Calculated properties

reaction Ru(C6H6)(chd)* + O* → Ru(chd)* + cyclo[CH(O)CHCHCHCHCH]* on Ru(10-11), chd: 1,3-cyclohexadiene by RPBE//rev-vdW-DF2 (remark: this method puts whole depositions too far uphill; an adsorbate's ring lies on the surface, and has nearly left its metal) → reaction energy with each species adsorbed separately -0.96 eV
pristine In0.5Ga0.5As(110), etch step *AsH2 + *AsH → *As + AsH3(g) (AsH3 forming from AsH2 and a neighbouring AsH; once the site has reacted with 3 HBr), simulation box with 1.46 nm² in-plane area by RPBE//r2SCAN+rVV10 (remark: not checked against measurements; the alloy is an ordered stand-in; the initial surface may have a lower form; the product's form varies between like surfaces) → rxn energy (to sep. products) 0.56 eV, reaction energy to the pre-desorption adsorbed state 0.82 eV
the reaction Al(iPr-amd)I* → Al(iPr-amd)* + I* on Al-terminated NiAl(100), iPr-amd: N,N'-diisopropylacetamidinate by rev-vdW-DF2 (remark: this method puts whole depositions too far uphill) → reaction energy with each species adsorbed separately -0.23 eV
reaction Al(CH3CH(CH2)CH3)(iPr-amd)* → Al(iPr-amd)* + CH3CH(CH2)CH3* on Al-terminated Ni2Al3(10-11), iPr-amd: N,N'-diisopropylacetamidinate by optB88-vdW//rev-vdW-DF2 (remark: this method puts whole depositions too far uphill) → reaction energy with each species adsorbed separately 0.32 eV
reaction Mo(N(CH3)2)2* + H* → Mo(N(CH3)2)* + HN(CH3)2* on Mo/Si-terminated tetragonal MoSi2(110) by r2SCAN+rVV10//rev-vdW-DF2 (remark: this method puts whole depositions too far uphill) → reaction energy with each species adsorbed separately 0.63 eV
hydroxylated monoclinic HfO2(-111), with 2.3 terminal OH and 2.3 bridging OH per nm², reaction O-H* + InCp → O-In* + CpH (first ligand exchange), simulation box cross-sectional area: 1.31 nm2 by rev-vdW-DF2//r2SCAN+rVV10 (remark: not checked against measurements; other bonds change too) → overall reaction energy ΔE (isolated reactants → isolated products) -0.01 eV, energy of reaction with all products still adsorbed, relative to the isolated reactants -0.50 eV, desorption energy E_des of the gaseous product 0.49 eV
CHCCCHCHO* + O* → CHCCCHCO* + OH* step on the (100) surface of Rh by RPBE//rev-vdW-DF2 (remark: not checked against measurements) → reaction energy with each species adsorbed separately -0.44 eV
IrF4* → IrF3* + F* on Ir(100) by rev-vdW-DF2 (remark: this method puts whole depositions too far uphill) → reaction energy with each species adsorbed separately -0.75 eV
SiF3* → SiF2* + F* on Pt(111) by rev-vdW-DF2 (remark: not checked against measurements) → reaction energy with each species adsorbed separately 1.52 eV
amorphous WO3, reaction W-O + H2S → W-SH + H-O of one molecule with one W-O bond, at one 1.81 Å bond picked as typical, with the attacked W bonded to 4 O, and the leaving O to 2 W at an angle of 124° to the bond by r2SCAN+rVV10 (remark: this method missed its lab check on reaction energies; a learned potential made the glass; its cells are open ones, with large voids; the search is unsure in glasses with a metal; the attacked bond doesn't fully break) → energy change on reaction, starting from the free gas and the gas-free glass (negative when favoured) 0.18 eV
Si(110), with one H on each top Si atom, etch step (*Si)(*SiH)Si(OH)2 + OH(g) → (*SiH)Si(OH)3 + *Si• (OH• breaking the Si-Si back bond; once the site has reacted with 1 H2O), 1.25 nm² cell by RPBE//r2SCAN+rVV10 (remark: not checked against measurements) → reaction energy relative to the separated reactants -3.45 eV
organosilicate glass (SiCOH) with one methyl group to three Si (modelled as Si30C10O55H30), reaction Si-O + H2S → Si-SH + H-O of one molecule with one Si-O bond, at one 1.63 Å bond picked for a low product, with the attacked Si bonded to 3 O and 1 C, and the leaving O to 2 Si at an angle of 151° to the bond by r2SCAN+rVV10 (remark: this method missed its lab check on reaction energies; the glass is a bond-switching model) → energy change on reaction, starting from the free gas and the gas-free glass (negative when favoured) -0.02 eV
the reaction AlH2(N(CH3)2)* → AlH2* + N(CH3)2* on Al/Ru-terminated RuAl(110) by optB88-vdW//rev-vdW-DF2 (remark: this method puts whole depositions too far uphill) → reaction energy with each species adsorbed separately 0.88 eV
amorphous ZrO2, reaction Zr-O + HBr → Zr-Br + H-O of one molecule with one Zr-O bond, at one 1.94 Å bond picked for a low transition state, with the attacked Zr bonded to 6 O, and the leaving O to 2 Zr at an angle of 150° to the bond by PBE0-D3(BJ) on r2SCAN+rVV10 geometries (remark: the same calculation in r2SCAN+rVV10 missed its lab check on reaction energies; a learned potential made the glass; other bonds change too; the search is unsure in glasses with a metal; the molecule falls apart with no barrier; the attacked bond doesn't fully break) → energy change on reaction, starting from the free gas and the gas-free glass (negative when favoured) -0.49 eV
CH3CCH2* → CH3C* + CH2* on the Al/Cu-terminated θ-CuAl2(101) surface by r2SCAN+rVV10//rev-vdW-DF2 (remark: not checked against measurements) → reaction energy with each species adsorbed separately 0.97 eV
C2H4* → CH2CH* + H* on Al/Cu-terminated η2-CuAl(001) (axes b < c < a) by optB88-vdW//rev-vdW-DF2 (remark: not checked against measurements) → reaction energy with each species adsorbed separately 0.73 eV
reaction Ru(Me-amd)2(CO)2* → Ru(Me-amd)2(CO)* + CO* on Ru/Si-terminated CsCl-type RuSi(110), Me-amd: N,N'-dimethylacetamidinate by rev-vdW-DF2 (remark: this method puts whole depositions too far uphill) → reaction energy with each species adsorbed separately -2.53 eV
the reaction SiCl2CH3* → SiClCH3* + Cl* on Ni/Si-terminated NiSi(010) (axes b < a < c) by rev-vdW-DF2 (remark: not checked against measurements) → reaction energy with each species adsorbed separately -0.59 eV
H2 dissociation (H2* → 2 H*) on Mo(110) with 1.8 preadsorbed CH2CHCHCH2 per nm², slab area 1.12 × 10⁻¹⁴ cm² per cell by rev-vdW-DF2 (remark: not checked against measurements; the layer has a lower arrangement that the search missed) → reaction energy with each species adsorbed separately -1.16 eV
otherwise clean Ge(001)-2×1 under −3.0% in-plane strain, reaction SiH2Cl* → SiH2* + Cl* (decomposition of an adsorbed fragment; the group's Cl moves to a surface Ge atom that is three or more bonds from its site, and its Si atom bonds to a surface Ge atom that is two bonds from its site) at the two atoms of one dimer (Ge-SiH2Cl and Ge-Cl), slab model with a 2.41 nm² lateral cell by rev-vdW-DF2//r2SCAN+rVV10 (remark: not checked against measurements; a state with two lone dangling bonds may have a lower, spin-polarized form; other bonds change too; the reference surface relaxed to a lower form) → E_rxn 0.76 eV
reaction HfCp2(NH)* → HfCp2* + NH* on Hf/N-terminated HfN(100) by rev-vdW-DF2 (remark: this method puts whole depositions too far uphill; an adsorbate's ring lies on the surface, and has nearly left its metal) → reaction energy with each species adsorbed separately 1.60 eV
reaction Ti(CH3)2Cp2* + H* → Ti(CH3)Cp2* + CH4* on Si-terminated C49-TiSi2(021) (axes a < c < b) by rev-vdW-DF2 (remark: this method puts whole depositions too far uphill) → reaction energy with each species adsorbed separately -0.08 eV
reaction HI* + O* → OH* + I* on Si-terminated ZrSi2(021) (axes c < a < b) by rev-vdW-DF2 (remark: not checked against measurements) → reaction energy with each species adsorbed separately -1.35 eV
dissociation of adsorbed Si2H6 into 2 adsorbed SiH3 on the Si-terminated Mo3Si(110) surface precovered with 8.9 Si per nm², slab area 1.35 × 10⁻¹⁴ cm² per cell by RPBE//rev-vdW-DF2 (remark: not checked against measurements) → reaction energy with each species adsorbed separately -1.17 eV
pristine (0001) facet of h-La2O3, ligand transfer O* + SOCl2 → O-SOCl* + Cl*, which hands Cl to a top La atom (originally bonded to 6 O), periodic surface cell, 1.20 nm² in area by ωB97M-V//r2SCAN+rVV10 (remark: not checked against measurements; the ligand ends on another atom) → energy of reaction at the most stable site found, referenced to the separated reactants -3.12 eV
reaction Zr(CH3CH(CH2)CH3)Cp2Cl* → ZrCp2Cl* + CH3CH(CH2)CH3* on Al-terminated D023-ZrAl3(110) by optB88-vdW//rev-vdW-DF2 (remark: this method puts whole depositions too far uphill) → reaction energy with each species adsorbed separately -0.72 eV
a-Si:H (10% H, H12Si108 cell), reaction Si-H + HBr → Si-Br + H2 of one molecule with one Si-H bond, d(Si–H) = 1.49 Å, site selected for a low-lying TS, Si attacked (Si–H 1.49 Å, Si–Si 2.37, 2.42, 2.48 Å), H leaving (bonded to 1 Si) by PBE0-D3(BJ) on r2SCAN+rVV10 geometries (remark: the same calculation in r2SCAN+rVV10 missed its lab check on reaction energies; a learned potential made the glass; some cells of the glass have a lower form) → reaction energy (relative to the gas-phase molecule and pristine glass, by-product in the gas phase, negative if exothermic) -0.97 eV
the reaction CHC(C)NH2* → CHC(C)NH* + H* on Co/Si-terminated CoSi2(110) by RPBE//rev-vdW-DF2 (remark: not checked against measurements) → reaction energy with each species adsorbed separately -0.12 eV
amorphous Si3N4 substrate covered with NH2 at 4.3 per nm² and NH at 4.3 per nm², etch step (*N)SiF3 + HF(g) → *NH + SiF4(g) (HF breaking the last Si-N back bond; once the site has reacted with 2 HF; the site also has a dative bond to *NH2), target Si starting with three Si–F bonds (1.61, 1.61, 1.63 Å) and two Si–N bonds (1.73, 2.15 Å), 1.73 Å bond severed, in-plane cell area 1.16 nm² by HSE06-D3(BJ)//r2SCAN+rVV10 with a CCSD(T) cluster correction (remark: not checked against measurements; its edge-sharing tetrahedra may be unusually reactive; one patch of a glass that a learned potential made; one site of one small amorphous model; the surface is metastable, as it has a lower form) → overall reaction energy (isolated reactants to isolated products) -0.52 eV, reaction energy ΔEr (free reactants to adsorbed products, desorption excluded) -1.10 eV, desorption energy of the gas-phase product 0.58 eV
amorphous Si-O-C network in which 9% of the atoms are C and none are H (model stoichiometry Si42C10O64), reaction Si-O + CH3OH → Si-OCH3 + H-O of one molecule with one Si-O bond, one site chosen for a low-lying TS, d(Si–O) = 1.67 Å, ∠Si–O–Si = 133°, 4 O on the attacked Si, 2 Si on the leaving O by PBE0-D3(BJ) on r2SCAN+rVV10 geometries (remark: the same calculation in r2SCAN+rVV10 missed its lab check on reaction energies; the glass is a bond-switching model) → energy change on reaction, starting from the free gas and the gas-free glass (negative when favoured) -1.82 eV
SiCl4* → SiCl3* + Cl* on N-precovered, Si-terminated tetragonal WSi2(112) (7.2 N/nm²), slab area 1.24 × 10⁻¹⁴ cm² per cell by r2SCAN+rVV10//rev-vdW-DF2 (remark: not checked against measurements; the surface itself rearranges) → reaction energy with each species adsorbed separately -1.29 eV
α-cristobalite SiO2(101) with 4.9 single silanols per nm², etch step (*NH)SiF(CH3)2 + HF(g) + NH3(g) → *NH2 + NH3(g) + SiF2(CH3)2(g) (HF breaking the last Si-N back bond, with NH3 as the proton's relay), 1.63 nm² cell by HSE06-D3(BJ)//r2SCAN+rVV10 with a CCSD(T) cluster correction (remark: not checked against measurements) → overall reaction energy (isolated reactants to isolated products) -0.50 eV, reaction energy ΔEr (free reactants to adsorbed products, desorption excluded) -1.20 eV, ΔE_des for removal of both gas-phase products 0.70 eV